[HSE06+D3(BJ)] Ag2S3 [R-3m, rhombohedral], at 5 GPa: N(E) within ~0.2 eV of EF = 0.266 states/eV per atom
[GGA-PBEsol] Fe5Ge [P-3m1, trigonal], +0.5% biaxial strain in the (11-20) plane: N(E) within ~0.2 eV of EF = 0.831 states/eV per atom, spin polarisation near the Fermi level = -21.11 %, highest spin moment of any atom = 2.374 μB, strain energy Es = 0.694 meV atom⁻¹, average in-plane normal stress (+ tensile, − compressive) = 1.847 GPa
[r2SCAN meta-GGA] Re4Fe2PtNi3 [P4mm]: N(E) within ~0.2 eV of EF = 0.847 states/eV per atom, spin polarisation near the Fermi level = 7.28 %, highest spin moment of any atom = 2.567 μB
[HSE06 hybrid DFT] CSe2 [P6_3/mmc, hexagonal]: N(E) within ~0.2 eV of EF = 0.511 states/eV per atom
[rSCAN] CdPd2Ag [Fm-3m]: N(E) within ~0.2 eV of EF = 0.243 states/eV per atom, average vF = 8.689 10⁵ m/s
[HSE06 hybrid DFT] HfNiSi3 [P2/m, monoclinic], -0.8% biaxial strain in the (100) plane: N(E) within ~0.2 eV of EF = 0.142 states/eV per atom, strain energy Es = 2.191 meV atom⁻¹, average in-plane normal stress (+ tensile, − compressive) = -2.934 GPa
[SOGGA] CeCoNiSb2 [P4/nmm, tetragonal]: N(E) within ~0.2 eV of EF = 1.365 states/eV per atom
[DFT-LDA] Au2Pb5 [R-3m, rhombohedral], at 0.5 GPa: N(E) within ~0.2 eV of EF = 0.533 states/eV per atom
[GGA-PBEsol] LaLuAsBi [R3m]: N(E) within ~0.2 eV of EF = 0.190 states/eV per atom, average vF = 5.859 10⁵ m/s
[r2SCAN meta-GGA] CaAu3Ga [I4mm]: N(E) within ~0.2 eV of EF = 0.352 states/eV per atom
[HISS] MoCu5 [P-62m, hexagonal]: N(E) within ~0.2 eV of EF = 0.391 states/eV per atom
[HSE06 hybrid DFT] Zr3TaGe2 [P-3m1]: N(E) within ~0.2 eV of EF = 0.329 states/eV per atom